Computed values

compound & space group & case & method & remark & result \\
\hline
amorphous SiOₓ with x = 1.5 (modelled as Si44O66) & - & reaction Si-Si + HCl → Si-Cl + H-Si of one molecule with one Si-Si bond, at one 2.3 Å bond picked for a low transition state, with the attacked Si bonded to 2 O and 2 Si, and the leaving Si to 3 O and 1 Si at angles of 107°, 108° and 116° to the bond & rev-vdW-DF2 on r2SCAN+rVV10 geometries & the same calculation in r2SCAN+rVV10 missed its lab check on reaction energies; the glass is a bond-switching model & energy of reaction from the separated gas molecule and glass, negative when energetically favored -0.19 eV \\
Sc at the Σ13 (431)[-111] symmetric tilt grain boundary in bcc Mo & - & 1.01 nm² per solute atom & DFT-r2SCAN & only its sign was checked against measurements & free-surface minus interface segregation energy per solute atom (Rice-Wang, negative = embrittling), with the most stable site on either fracture surface -0.54 eV; change in work of separation per unit area (solute at its most stable site on either fracture surface) -0.09 J m-2 \\
gas-phase conversion of GeH4 to GeH3NHN(CH3)2 via protonolysis by (CH3)2NNH2 with release of H2 & - & - & PBE0-D3(BJ)//ωB97X-D3(BJ) & the same calculation in ωB97M-V missed its lab check on activation energies & enthalpy of activation at 298 K (singlet pathway, from separated reactants) 188.0 kJ mol⁻¹ \\
HfSiO4 & I41/amd & Al on Si's site next to Ti on Hf's site, charge +1, spin 1, about C1 symmetry, nucleus: Hf with 8 O at 2.05 to 2.29 Å, 2.2 Å from the atom with the most spin & DFT-HSE06 & hardly checked against measurements for such a metal; the isotropic part lacks core polarization & ¹⁷⁷Hf A-tensor eigenvalue of smallest magnitude -6.56 MHz; principal component of A(¹⁷⁷Hf) with the second-largest magnitude -6.76 MHz; largest-magnitude principal value of the ¹⁷⁷Hf hyperfine tensor -7.83 MHz \\
zinc blende silicon carbide & - & B_C–H_i complex, 3C polytype, charge +1, spin 1/2, about C2v symmetry, nucleus: Si with 1 H at 1.72 Å, 3 C at 1.84 to 1.89 Å and 1 B at 2.03 Å, 2.03 Å from the atom with the most spin, mean of 2 alike & DD-PBE0 on HSE06 geometries & probably depends on the cell's size & local spin population from Voronoi analysis 0.002 electrons \\
(101)-oriented α-cristobalite SiO2 with a single-silanol surface concentration of 4.9 × 10¹⁴ cm⁻² & - & C atom (in a molecule with no bond to the surface; bonded to O and Ru; one of 2 alike) of intact adsorbed RuCpEt(CO)2, at a coverage of 0.61/nm² & PBEsol ΔSCF on r2SCAN+rVV10 geometries & not checked against measurements & core-level C 1s binding-energy shift (relative to C bonded to O and Ru in gaseous RuCpEt(CO)2) 0.24 eV \\
hydroxylated α-Al2O3(0001), with 15.3 bridging OH per nm² & - & Mg atom (bonded to 2 C, and to 3 O of the surface) of intact adsorbed Mg(EtCp)2, coverage 0.73 per nm² & PBEsol ΔSCF on r2SCAN+rVV10 geometries & not checked against measurements; partly dissociated, with a bond stretched by over 18% & core-level Mg 2p3/2 binding-energy shift (relative to Mg bonded to 10 C in gaseous Mg(EtCp)2) -2.58 eV \\
amorphous In2O3 & - & O atom (bonded to 3 In; 3.78 Å from the defect) at an O vacancy holding two H (charge +2; as one H on metal and a hydroxyl; the missing O was bonded to 4 In; nearest metals In at 2.0 Å, In at 2.3 Å, In at 2.4 Å, In at 2.9 Å and In at 4.0 Å) & DFT-r2SCAN & such values missed their lab check; a learned potential made the glass & ¹⁷O QCC (C_Q) 4.06 MHz; electric field gradient asymmetry parameter 0.73 \\
rearranged bare C54-TiSi2(001) carrying 0.6 adsorbed Br per nm² & - & surface area of 1.57 nm² per cell & r2SCAN+rVV10 & a rebuilt layer, which a real surface needn't reach & mean QTAIM (Bader) atomic charge in the starting surface, surface Ti subsequently bonded to 1 added Br 1.18 e; final-state mean Bader charge of surface titanium bonded to 1 added Br 1.24 e; mean back-bond length before the modification step for surface titanium that takes up 1 added Br (only bonds to silicon and titanium that remain intact) 2.643 angstrom; mean bond distance ⟨r⟩ after surface treatment for the surviving backbonds to Si and Ti of a surface Ti atom with 1 newly attached Br 2.680 angstrom \\
reaction Ru(acac)3* → Ru(CH3C(O)CHC(CH2)O)(acac)2* + H* on Ru(10-15) precovered with 5.9 CO per nm² & - & 1.69 nm² cell, acac: acetylacetonate & optB88-vdW//rev-vdW-DF2 & the same calculation in rev-vdW-DF2 missed its lab check on clean surfaces' barriers & transition-state energy relative to the adsorbed reactant 0.02 eV; TS energy shift, covered minus clean surface, gas-referenced 1.02 eV \\
amorphous In-Ga-Zn oxide (In:Ga:Zn = 2:1:1) & - & O atom (bonded to 4 In; 3.55 Å from the defect) at an O vacancy (charge +2; the missing O was bonded to 3 In and 1 Zn; nearest metals In at 2.2 Å, In at 2.4 Å, In at 2.4 Å, Zn at 2.9 Å and Ga at 3.5 Å) & DFT-r2SCAN & such values missed their lab check; a learned potential made the glass; includes a lasting rearrangement of the glass & ¹⁷O QCC (C_Q) -1.99 MHz; electric field gradient asymmetry parameter 0.58 \\
amorphous InGaZnO4 cooled from the melt at 3 K/ps & - & In atom (bonded to 5 O; 3.80 Å from the defect) at interstitial H (charge -1; as H on metal; nearest metals In at 1.8 Å, Zn at 2.5 Å, Ga at 2.9 Å, In at 3.1 Å and Ga at 3.1 Å) & DFT-r2SCAN & not checked against measurements; a learned potential made the glass; usually not the lowest form at this charge; includes a lasting rearrangement of the glass; without the cell's charged background, about 0.2 eV higher per unit of positive charge; with the core hole its sign may differ & initial-state In 1s core-level binding energy shift relative to the In average in the defect-free film 0.43 eV; In 1s binding energy shift without final-state effects, relative to the same atom in the absence of the defect -0.27 eV \\
monoclinic hafnia & - & Si_Hf–Sn_Hf complex, charge -1, spin 1/2, about C1 symmetry, nucleus: O with 2 Hf at 2.01 to 2.11 Å and 1 Sn at 2.07 Å, 2.07 Å from the atom with the most spin & r2SCAN on HSE06 geometries & this charge is never the stable one; in a test radical the isotropic part was over 25% off the all-electron value & isotropic hyperfine interaction with the oxygen-17 nucleus -54.0 MHz; ¹⁷O dipolar hyperfine coupling T (A∥ = a_iso + 2T) -9.74 MHz \\
aqueous HCl etching of the Hf–O bond of Hf(OH)3-OTi(OH)3 (cluster model of doped/mixed HfO2) & - & 3 more waters included explicitly, 1 mol dm⁻³ etchant with its components already associated, metal first takes up the new ligand & ωB97M-V/C-PCM//B3LYP-D4 & this method missed its lab check; the metal has fewer neighbors than in many solids, so may react far more easily than its film; the metal may hold too few waters; ωB97M-V's barriers on metals are below measured ones; forms with a further bridge, which can be much lower, were left out & ΔG‡(25 °C, largest rise from reactants or any earlier minimum) 65.3 kJ mol⁻¹; log10 of the Eyring rate constant per bond (s⁻¹) at 25 °C and 1 M preassociated etchant 1.3 \\
reaction Si2H6* + F* → SiH3SiH2* + HF* on Ir(211) precovered with 12.8 F per nm² & - & in-plane cell area 1.09 nm² & r2SCAN+rVV10//rev-vdW-DF2 & the same calculation in rev-vdW-DF2 missed its lab check on clean surfaces' barriers; the layer rearranges into a higher form than its reference, and a lower one may exist; an adsorbed state may be short-lived; an adsorbate has partly split; an earlier saddle may be higher; the top lies below the separated reactants or products & transition-state energy relative to the separately adsorbed products 2.26 eV \\
wurtzite aluminum nitride & P63mc & Li_Al–Y_Al complex, charge -1, spin 1/2, about Cs symmetry, nucleus: Al with 4 N at 1.84 to 1.91 Å, 1.84 Å from the atom with the most spin, mean of 2 alike & DFT-HSE06 & the isotropic part lacks core polarization & smallest-magnitude principal component of A(²⁷Al) -23.9 MHz; ²⁷Al principal hyperfine constant Aii (middle in magnitude) -26.3 MHz; largest-magnitude principal value of the ²⁷Al hyperfine tensor -26.7 MHz \\
H2O2 adsorbed on GaN(0001), with NH2 on three in four of the top Ga atoms and NH3 on the rest & - & coverage 0.95 per nm², intact & HSE06-D3//r2SCAN+rVV10 & not checked against measurements; the slab has an unscreened polarization field & binding energy to the surface (negative if bound) -0.45 eV \\
TS2 (aqueous Si–O cleavage by OH⁻, Si(OH)2F-OSiH3 cluster model of SiO2) & - & 6 further explicit waters, etchant at 1 mol/L, associative path; at this point: H transfer & ωB97M-V/SMD//B3LYP-D4 & - & Wiberg index of the scissile Si–O bond to the leaving group 0.67; charge of the central Si in Knizia's intrinsic atomic orbital scheme 1.89 e; leaving O atom charge (IAO) -1.03 e \\
PF3* on Al/Ru-terminated RuAl(110) & - & - & rev-vdW-DF2 & this method missed its lab check on binding energies & harmonic Gibbs free energy of adsorption at 10 Pa and 200 °C -0.78 eV; harmonic Gibbs free energy of adsorption at 10 Pa and 300 °C -0.53 eV; harmonic Gibbs free energy of adsorption at 10 Pa and 400 °C -0.28 eV \\
(111) face of silicon with every top atom singly terminated by hydrogen and a subsequent HCl loading of 5.2 nm⁻² & - & recoil ejection of SiHCl2 from the surface, T = 0 K, supercell area 1.15 nm², one trajectory following a 4.954 eV outward normal recoil of the whole SiHCl2 species, with its Si atom 2.82 Å deeper than the topmost atom and 1 Si–Si bond to the surface & r2SCAN molecular dynamics & - & restoring force on SiHCl2 at 18.39 fs 2.04 eV/Å; restoring force on SiHCl2 at 35.99 fs 2.11 eV/Å; restoring force on SiHCl2 at 57.99 fs 1.96 eV/Å; restoring force on SiHCl2 at 86.59 fs 1.77 eV/Å; restoring force on SiHCl2 at 126.19 fs 1.62 eV/Å; restoring force on SiHCl2 at 220.79 fs 0.03 eV/Å \\
tetragonal AlGaSb2 & P-4m2 & point defect As_Al, ordered alloy, elemental reference states for all atomic chemical potentials & r2SCAN+rVV10 with HSE06 band edges & not checked against measurements & formation energy with the Fermi level at midgap 1.76 eV; stable charge state q at midgap EF 1 e \\
ferroelectric Pca2_1 Hf0.5Zr0.5O2(001) film sandwiched between W(110) electrodes under short-circuit conditions & - & monodomain layer 8 cation planes thick, ordered cation sublattice, -2% strain along both in-plane axes, abrupt junctions, bcc W strained to be commensurate with the layer, P taken as the difference from cubic fluorite & r2SCAN+rVV10 & this method missed its lab check; includes any change in the interface's bonding & n-type SBH difference between polarization states (away from minus toward the electrode) -0.39 eV; λ_eff -0.027 angstrom \\
otherwise H-covered Si(001)-2×1, with its top layer of Ge & - & reaction GeH2C4H9* → GeH3* + CH2C(CH3)2(g) (β-hydride elimination; the group's β H atom goes to the Ge atom that bore the alkyl) at the two atoms of one dimer (Ge-GeH2C4H9 and Ge-H), in-plane supercell area of 2.36 nm² & r2SCAN+rVV10 & - & ZPE correction to Ea -0.20 eV; zero-point energy correction to ΔE, products separated -0.20 eV \\
elementary step HCHO* → HCO* + H* on EtCp-covered Rh(111) (1.9 EtCp nm⁻²) & - & in-plane cell area 1.57 nm² & rev-vdW-DF2 & this method missed its lab check on clean surfaces' barriers; any barrier to entering the layer is left out & transition-state energy relative to the gas-phase reactant -0.92 eV \\
adsorbate-free InAs(110) & - & etch step *InCl2 + Cl2(g) → *InCl2-Cl + Cl (on 1 As) (Cl2 splitting its Cl-Cl bond; once the site has reacted with 2 Cl2), surface area of 1.57 nm² per cell & HSE06-D3(BJ)//r2SCAN+rVV10 & not checked against measurements; other bonds change too; the product isn't quite the equation's & product energy with respect to the separated reactants -1.96 eV \\
the aqueous cleavage of the In-O bond of In(OH)2(H2O)-OSi(OH)3 (a cluster model of a silicate of In) by F⁻ & - & 3 further explicit waters, etchant at 1 mol/L, a path on which the metal first binds the new group & ωB97M-V/SMD//B3LYP-D4 & this method missed its lab check; the metal has fewer neighbors than in many solids, so may react far more easily than its film; the metal may hold too few waters; ωB97M-V's barriers on metals are below measured ones; forms with a further bridge, which can be much lower, were left out & ΔG‡(25 °C, largest rise from reactants or any earlier minimum) 29.5 kJ mol⁻¹; log₁₀(k_TST/s⁻¹) per bond (25 °C, [etchant] = 1 M) 7.6 \\
zinc blende gallium(III) arsenide & F-43m & point defect Zr_Ga, neutral charge state with 1 unpaired electron & DFT-r2SCAN & - & separation between the zirconium atom and each of its 4 nearest arsenic atoms 2.61 angstrom; Zr–As bond-stretching force constant (4 nearest As neighbours) 8.0 eV/Å² \\
a-Si2N2O (1.7 NH2 nm⁻², 3.4 OH nm⁻², 3.4 NH nm⁻²) & - & etch step (*N)(*O)2Si(NH2) + HF(g) + NH3(g) → (*N)(*O)2SiF + NH3(g) + NH3(g) (HF replacing NH2, with NH3 as the proton's relay), cleavage of the 1.71 Å bond of the Si initially coordinated by O at 1.63 and 1.64 Å and N at 1.71 and 1.72 Å, cell area 1.18 nm² & RPBE//r2SCAN+rVV10 & not checked against measurements; a proton is already shared or passed in the adsorbed state; one patch of a glass that a learned potential made; one site of one small amorphous model; other bonds change too; the surface is metastable, as it has a lower form & E(slab with both reactants co-adsorbed) − E(slab) − ΣE(isolated molecules) -0.79 eV \\
[NiBr(H2O)5]⁺ + Br⁻ ⇌ [NiBr2(H2O)4] + H2O in water & - & - & ωB97M-V/SMD//B3LYP-D4 with no outer waters & this method missed its lab check; the method's mean absolute error on like measurements is 9.3 log units & base-10 logarithm of the binding constant K at 25 °C 3.9; standard free energy of reaction (ΔG°_r, 25 °C) -22.4 kJ mol⁻¹ \\
Zn on Ta's site in amorphous Ta75Si25 & - & mean over sites & RPBE on r2SCAN geometries & not checked against measurements; a learned potential made the glass & E_f of the substitutional defect relative to bulk Zn and bulk Ta 0.53 eV \\
layered hexagonal (held flat) AlN with Be on 8.33% of the cation sites and Zr on 8.33% of the cation sites & - & stress-free, one quasi-random Al40Be4Zr4N48 cell & r2SCAN+rVV10 & - & ECN of Al 4.4; average first-shell bond length of Al 1.940 angstrom; ECN of Be 3.6; average first-shell bond length of Be 1.855 angstrom; ECN of Zr 4.7; average first-shell bond length of Zr 2.071 angstrom \\
F at the Σ11 (113)[1-10] symmetric tilt grain boundary of fcc Al & - & 0.93 nm² per solute atom & RPBE & only its sign in r2SCAN was checked against measurements & Rice-Wang embrittlement energy per solute atom, signed negative for embrittlers and positive for cohesion enhancers, solute not redistributed after cleavage -1.06 eV \\